DFT results

With B3LYP-D4/C-PCM, we obtain for the third transition state in the aqueous oxidation of the Si-Si bond of SiF-Si at a corner of a ten-atom cage cut from silicon and capped with H, as on a (111) face (a cluster model of silicon) by HO2⁻ (3 further explicit waters, etchant at 1 mol/L, multistep oxidation; at this point: Si-O forms, O-O breaks and H transfer) a distance between the central Si and the leaving Si of 4.031 Å and an unsigned wavenumber of the imaginary mode of 461 cm⁻¹. With B3LYP-D4/C-PCM, we obtain for the intermediate in the aqueous oxidation of the Si-Si bond of Si(OH)2-Si on an edge of a ten-atom cage cut from silicon and capped with H, as on a (100) face (a cluster model of silicon) by H2O2 (3 further explicit waters, etchant at 1 mol/L, multistep oxidation; at this point: adduct) a distance between the central Si and the leaving Si of 2.390 Å. Calculations on the intermediate in the aqueous cleavage of the Si-Si bond of Si(SiH3)2F-SiH3 (a cluster model of silicon) by HF2⁻ (3 further explicit waters, etchant at 1 mol/L, associative path; at this point: adduct) with B3LYP-D4/C-PCM yield a distance between the central Si and the leaving Si of 2.344 Å. With B3LYP-D4/C-PCM, we obtain for the second transition state in the aqueous cleavage of the Si-Si bond of Si(OSiH3)3-SiH3 (a cluster model of silicon under its native oxide) by OH⁻ (3 further explicit waters, etchant at 1 mol/L, associative path; at this point: Si-Si breaks) a distance between the central Si and the leaving Si of 2.987 Å and an unsigned wavenumber of the imaginary mode of 155 cm⁻¹. With B3LYP-D4/C-PCM, we obtain for aqueous Si(NH2)3-SiH3 (before any attack on the bond shown by the dash) a distance between the central Si and the leaving Si of 2.356 Å. Calculations on the second intermediate in the aqueous cleavage of the Si-Si bond of Si(OH)3-SiH2OH (a cluster model of silicon) by OH⁻ (3 further explicit waters, etchant at 1 mol/L, associative path; at this point: with the bond broken and a new group on the center) with B3LYP-D4/C-PCM yield a distance between the central Si and the leaving Si of 4.557 Å. Calculations on the second transition state in the aqueous oxidation of the Si-Si bond of SiF-Si across the dimer of a nine-atom cage cut from Si(100) and capped with H (a cluster model of silicon) by H2O2 (3 further explicit waters, etchant at 1 mol/L, multistep oxidation; at this point: Si-O forms, Si-Si breaks, O-O breaks and 2 H transfers) with B3LYP-D4/C-PCM yield a distance between the central Si and the leaving Si of 2.593 Å and an unsigned wavenumber of the imaginary mode of 387 cm⁻¹. With B3LYP-D4/C-PCM, we obtain for the third transition state in the aqueous cleavage of the Si-Si bond of Si(OH)F2-SiH3 (a cluster model of silicon) by HF2⁻ (3 further explicit waters, etchant at 1 mol/L, associative path; at this point: Si-Si breaks) a distance between the central Si and the leaving Si of 3.477 Å and an unsigned wavenumber of the imaginary mode of 63 cm⁻¹. Calculations on the first transition state in the aqueous cleavage of the Si-Si bond of Si(SiH3)(PH2)(OH)-SiH3 (a cluster model of silicon with phosphorus) by HF2⁻ (3 further explicit waters, etchant at 1 mol/L, associative path; at this point: Si-F forms and 2 H transfers) with B3LYP-D4/C-PCM yield a distance between the central Si and the leaving Si of 2.352 Å, an unsigned wavenumber of the imaginary mode of 104 cm⁻¹, a forming Si–F bond distance of 2.131 Å and a ∠(incoming group···central atom–leaving group) of 79 degrees. With B3LYP-D4/C-PCM, we obtain for the second intermediate in the aqueous cleavage of the Si-Si bond of SiH2(OH)-Si(SiH3)2GeH3 (a cluster model of SiGe) by F⁻ (3 further explicit waters, etchant at 1 mol/L, associative path; at this point: with the bond broken and a new group on the center) a distance between the central Si and the leaving Si of 4.463 Å, a length of the new Si-F bond of 1.631 Å and an angle between the newly formed bond and the leaving-group bond of 138 degrees. Calculations on the intermediate in the aqueous cleavage of the Si-Si bond of SiH2(OH)-SiH2BH3⁻ (a cluster model of boron-doped silicon) by F⁻ (3 further explicit waters, etchant at 1 mol/L, associative path; at this point: adduct) with B3LYP-D4/C-PCM (remark: continuum solvation is poor at so high a charge) yield a distance between the central Si and the leaving Si of 2.358 Å, a length of the new Si-F bond of 2.067 Å and an angle between the newly formed bond and the leaving-group bond of 88 degrees. Calculations on the second intermediate in the aqueous cleavage of the Si-Si bond of SiHF-Si on an edge of a ten-atom cage cut from silicon and capped with H, as on a (100) face (a cluster model of silicon) by OH⁻ (3 further explicit waters, etchant at 1 mol/L, associative path; at this point: with the bond broken and a new group on the center) with B3LYP-D4/C-PCM yield a distance between the central Si and the leaving Si of 4.201 Å, a length of the new Si-O bond of 1.642 Å and an angle between the newly formed bond and the leaving-group bond of 42 degrees. Calculations on the second transition state in the aqueous oxidation of the Si-Si bond of SiH2(OH)-Si(SiH3)2GeH3 (a cluster model of SiGe) by HO2⁻ (3 further explicit waters, etchant at 1 mol/L, multistep oxidation; at this point: Si-O forms, Si-Si breaks, O-O breaks and H transfer) with B3LYP-D4/C-PCM yield a distance between the central Si and the leaving Si of 2.538 Å and an unsigned wavenumber of the imaginary mode of 310 cm⁻¹. With B3LYP-D4/C-PCM, we obtain for the second transition state in the aqueous cleavage of the Si-Si bond of SiH(GeH3)(SiH3)-SiH3 (a cluster model of SiGe) by HF (3 further explicit waters, etchant at 1 mol/L, associative path; at this point: Si-Si breaks and H transfer) a distance between the central Si and the leaving Si of 3.341 Å and an unsigned wavenumber of the imaginary mode of 337 cm⁻¹. Calculations on the second transition state in the aqueous cleavage of the Si-Si bond of SiH2(OH)-Si(SiH3)3 (a cluster model of silicon) by F⁻ (3 further explicit waters, etchant at 1 mol/L, associative path; at this point: Si-Si breaks) with B3LYP-D4/C-PCM yield a distance between the central Si and the leaving Si of 2.752 Å and an unsigned wavenumber of the imaginary mode of 114 cm⁻¹. Calculations on the transition state in the aqueous oxidation of the Si-Si bond of Si(OH)3-SiH2BH3⁻ (a cluster model of boron-doped silicon) by peracetic acid (3 further explicit waters, etchant at 1 mol/L, one-step oxidation; at this point: 2 Si-O bonds form, Si-Si breaks, O-O breaks and 2 H transfers) with B3LYP-D4/C-PCM yield a distance between the central Si and the leaving Si of 2.415 Å, an unsigned wavenumber of the imaginary mode of 539 cm⁻¹, a forming Si–O bond distance of 2.174 Å and a ∠(incoming group···central atom–leaving group) of 75 degrees.